DFT results

HSE06 on r2SCAN geometries gives an In atom (bonded to 6 O; 2.77 Å from the defect) at interstitial H (charge -1; as a hydroxyl; nearest metals In at 2.6 Å, Zn at 2.7 Å, In at 2.7 Å, In at 2.7 Å and In at 2.8 Å) in amorphous phase of In-Ga-Zn-O with 2:1:2 cation stoichiometry (remark: such values missed their lab check, which had only other elements; a learned potential made the glass; it may ionize in a larger cell; metals trap two of the electrons, and in HSE06 such forms are almost never as stable as charge +1; includes a lasting rearrangement of the glass) a quadrupole coupling C_Q of ¹¹⁵In of -214 MHz.

r2SCAN on HSE06 geometries gives Sn substituting for Si adjacent to a missing O atom (SnSi–VO) in low quartz (silicon(IV) oxide) (charge +1, spin 1/2, about C1 symmetry, nucleus: O with 1 Si at 1.60 Å and 1 Sn at 1.94 Å, 1.94 Å from the atom with the most spin) (remark: this charge is never the stable one) a quadrupole coupling eQVzz/h of ¹⁷O of -5.71 MHz and a net spin on the atom (in its Voronoi cell) of 0.079 electrons.

DD-r2SCAN predicts that Ge substituting for N (GeN) in wurtzite gallium mononitride (space group P63mc) (in its lowest form at each charge) (remark: not checked against measurements) has a relaxation volume (charge -1, Fermi level at the valence band top) of 19.2 Å³, a relaxation volume (charge -1, Fermi level at the conduction band bottom) of 13.2 Å³, a slope of the formation energy with tensile biaxial strain in the (001) plane (charge -1, Fermi level at the valence band top) of -339 meV/% and a slope of the formation energy with tensile strain under uniaxial stress along [100] (charge -1, Fermi level at the valence band top) of -114 meV/%.

PBEsol ΔSCF on r2SCAN geometries predicts that vanadium (V, which isn't a vacancy) on Ga's site in β-Ga2O3 (space group C2/m) (charge +2, on the Ga site with 4 O at 1.84 to 1.87 Å, atom: O with 1 V at 1.73 Å and 2 Ga at 1.93 to 2.12 Å, 1.7 Å from the defect) (remark: such values missed their lab check) has a core-level O 1s binding-energy shift (relative to the same site in the perfect crystal) of 1.33 eV and a core-level O 1s binding-energy shift (relative to the mean over O's sites in the perfect crystal) of 1.44 eV.

r2SCAN+rVV10 gives Ti-site co-substituted SrTiO3 perovskite (1 Mg + 2 Ta, 4-f.u. cell) (lowest arrangement found, stress-free, space group P-1, pseudocubic axes a ≤ b ≤ c) (remark: not checked against measurements; its symmetry isn't settled) a lattice constant a of 3.943 Å, a lattice constant b of 3.948 Å, a lattice constant c of 3.988 Å, a volume per formula unit of 62.07 Å³ and a mean bond angle at the anions that join octahedra of 169.1 degrees.

ωB97M-V//ωB97X-D3(BJ) gives the gas-phase reaction Si(CH3)3(OCH3) + SiF(OSiH3)3 → SiF(CH3)3 + Si(OCH3)(OSiH3)3 (second reactant: a molecular model of a fluoride; surface modeled: silica) (remark: not checked against measurements) an activation enthalpy at 298 K (from separated reactants, singlet path) of 81.6 kJ/mol.

DFT-r2SCAN gives an O atom (bonded to 3 Ga; 2.00 Å from the defect) at interstitial H (charge +1; as a hydroxyl; nearest metals In at 2.6 Å, Ga at 2.6 Å, In at 2.7 Å, Ga at 2.8 Å and In at 2.8 Å) in amorphous phase of In-Ga-Zn-O with 2:1:1 cation stoichiometry (remark: such values missed their lab check; a learned potential made the glass; the sign means little, as η is near 1) a quadrupole coupling C_Q of ¹⁷O of 4.04 MHz and a field-gradient asymmetry η of 0.97.

rev-vdW-DF2 gives CH3OH adsorbed on the Al/Rh termination of RhAl(110) a zero-point energy change on adsorption of 0.04 eV, a net Bader charge on the adsorbate of -0.11 e, a work function change on adsorption (one adsorbate per 1.01 nm²) of -0.85 eV and a highest harmonic wavenumber of the adsorbate of 3457 cm-1.

r2SCAN+rVV10 predicts that the band of the N-H stretch of weakly hydrogen-bonded NH bonded to three Al (one mode per cell) at the reacting site before the step N-H* + Hf(NEtMe)4 → N-Hf(NEtMe)3* + HNEtMe on AlN(10-10) with NH2 and H coadsorbed one per site on all first-layer Al and N atoms respectively (0.9 nm² cell) (remark: not checked against measurements) has an infrared intensity (per cell, field normal to the surface) of 16 km/mol.

a mean-field microkinetic model on optB88-vdW//rev-vdW-DF2 (worse than guessing on published processes) gives thermal atomic layer deposition of Ni2Si by sequential exposure to NiCl2, SiH4 and H2 on the Ni-terminated (100) surface of δ-Ni2Si (lattice parameters b < a < c) (doses: 10 Pa for 2 s then 100 Pa for 10 s then 100 Pa for 10 s, with 5 s purges) (remark: this model missed its lab check; growth from the precursor alone may be false; some by-products' volatility is assumed; saturation is unsure, as dense layers rebuild the surface; unlimited, CVD-like growth from an endless supply of gas, off the film's composition; the amount may depend on the film's assumed reach) a net Ni growth per cycle (400 °C) of 47 atoms/nm² and a net Si growth per cycle (400 °C) of 94 atoms/nm².

harmonic transition-state theory on optB88-vdW//rev-vdW-DF2 gives the reaction Mo((CH3)3CN)* → Mo* + (CH3)3CN* on Si-terminated hexagonal MoSi2(10-11) (remark: the same calculation in rev-vdW-DF2 missed its lab check on barriers; the saddle has no imaginary mode on a rigid slab; the barrier may be too low, as DFT didn't follow the whole path) a log10 of the forward rate constant in s⁻¹ (200 °C) of 0.9, a log10 of the forward rate constant in s⁻¹ (300 °C) of 3.0, a log10 of the forward rate constant in s⁻¹ (400 °C) of 4.4 and a log10 of the backward rate constant in s⁻¹ (300 °C, per site at unit coverages) of 6.5.

optB88-vdW//r2SCAN+rVV10 predicts that the reaction HfCp(NMe2)3 → Hf(C5H5)(NMe2)2* + NMe2* (HfCp(NMe2)3 = (cyclopentadienyl)tris(dimethylamido)hafnium) at a full inhibitor layer of (dimethylamino)trimethylsilane (bound by SiMe3(NMe2) → SiC5H14N* + ½ H2; 1.9 per nm²) on bare Ru(0001) (1.57 nm² cell) (remark: not checked against measurements; from a constrained structure, not a true saddle; the inhibitors move aside, over an unknown barrier) has a transition-state energy (relative to the separated reactants) of 1.41 eV, an activation barrier (from the adsorbed state) of 1.96 eV and a shift of the transition-state energy by the inhibitor (inhibited less uninhibited surface, each at its best site) of 3.12 eV.

ωB97M-V//ωB97X-D3(BJ) gives the gas-phase dissociative electron attachment e⁻ + BCl2(OSiMe3) → BCl(OSiMe3)⁻ (as loosely held pieces) + Cl (remark: not checked against measurements) a thermochemical threshold energy at 0 K of 3.87 eV.

r2SCAN+rVV10 gives a free-standing (010) film of 6 cation layers cut from polar orthorhombic (Pca21) HfO2 (polar axis c, with 1 × (O replaced by NH) on each face per 26 Å² cell) (remark: not checked against measurements) a spacing between cation layers 1 and 2 (counted from the surface, mean of both faces) of 2.530 Å, a spacing between cation layers 2 and 3 (counted from the surface, mean of both faces) of 2.678 Å and a spacing between cation layers 3 and 4 (counted from the surface, mean of both faces) of 2.331 Å.

transition-state theory with Eckart tunneling on r2SCAN-D4//ωB97X-D3(BJ) predicts that the gas-phase abstraction Ru(EtCp)(dmpd) + H → Ru(cyclo[C(CH2CH2)CHCHCHCH])(dmpd) + H2 (dmpd: 2,4-dimethylpentadienyl) (remark: not checked against measurements) has a log10 of the rate constant in cm³ molecule⁻¹ s⁻¹ (100 °C, high-pressure limit) of -12.7, a log10 of the rate constant in cm³ molecule⁻¹ s⁻¹ (200 °C, high-pressure limit) of -12.3, a log10 of the rate constant in cm³ molecule⁻¹ s⁻¹ (300 °C, high-pressure limit) of -12.0 and a log10 of the rate constant in cm³ molecule⁻¹ s⁻¹ (400 °C, high-pressure limit) of -11.7.

DFT-PBEsol predicts that F substituting for N (FN) in w-indium mononitride (charge +2) has a distance from F to In (the 3 nearest In) of 2.39 Å and a distance from F to In (the 4th nearest In) of 2.45 Å.

PBEsol on rescaled r2SCAN geometries predicts that a freestanding 0.41-nm-thick (11-20)-oriented thin film of osmium (space group P63/mmc) (3 atomic layers, 300 K, current along [1-100]) (remark: not checked against measurements; functionals differ widely on its moments) has a ballistic conductance per width of 5.50 G₀/nm, a ballistic conductance per cross-sectional area of 1.04 ×10¹⁵ S/m², a ratio to the bulk's ballistic conductance per area of 0.916 and a ratio to the bulk's conductivity (at the same constant relaxation time) of 0.385.

DFT-r2SCAN gives Sn substituting for Al (SnAl) in zinc-blende aluminium arsenide (space group F-43m) (charge +1) an on-site force constant of Sn (in any direction) of 11.3 eV/Å².

RPBE//rev-vdW-DF2 gives the reaction Ir(Me-amd)(CO)2(g) → Ir(s) + 1/2 CH3CHNCH3(g) + 1/2 CH3NCCH2(g) + CH2NH(g) + 2 CO(g) (Me-amd: N,N'-dimethylacetamidinate) (remark: this method missed its lab check, putting depositions too far uphill) an electronic reaction energy of 2.79 eV, a reaction free energy with each gas at 1 bar (200 °C) of 0.42 eV, a reaction free energy with each gas at 1 bar (300 °C) of -0.02 eV and a reaction free energy with each gas at 1 bar (400 °C) of -0.45 eV.

DFT (LDA) predicts that AlN in the flat-layer P6_3/mmc-type hexagonal structure (planarity imposed), 16.7% of cation sites occupied by In (clamped to the wurtzite phase's (0001) plane at -3% biaxial strain, one quasi-random Al40In8N48 cell) (remark: not checked against measurements) has an energy relative to the wurtzite film of 716.7 meV per formula unit.

DFT-HSE06 predicts that wurtzite AlN with In on 4.17% of the cation sites and Y on 4.17% of the cation sites (stress-free, one quasi-random Al44In2Y2N48 cell, single domain) (remark: not checked against measurements) has an elastic constant C11 of 371 GPa, an elastic constant C12 of 140 GPa, an elastic constant C13 of 113 GPa, an elastic constant C33 of 347 GPa and an elastic constant C44 of 111 GPa.

r2SCAN+rVV10 predicts that GaN in the flat-layer P6_3/mmc-type hexagonal structure (planarity imposed), 16.7% of cation sites occupied by Y (clamped to the wurtzite phase's (0001) plane at 0% biaxial strain, one quasi-random Ga40Y8N48 cell) has a volume per cation site of 23.99 Å³, a c/a ratio of 1.564 and a mean in-plane stress (positive if tensile) of -15.0 GPa.

DFT-PBEsol predicts that wurtzite Al0.75Sc0.25N:O with 6.25% anion-site substitution and 2.08% of cation sites vacant for charge compensation ((0001) film at +1% biaxial strain, one quasi-random Al35Sc12N45O3 cell, single domain) (remark: the same calculation in r2SCAN+rVV10 missed its lab check) has a piezoelectric constant d33,f of a clamped film (along its normal) of 11.98 pm/V.

DFT-r2SCAN gives interstitial N (N_i) diffusion in rhombohedral lanthanum aluminium oxide (space group R-3c) (path: the lowest for long-range travel, charge -1) (remark: rough, as the host's stress is far from linear; a rival form or path lies close; it may have changed its form; not checked against measurements) a migration barrier at +1% strain under uniaxial stress along [100] in the most favourable orientation of 1.175 eV.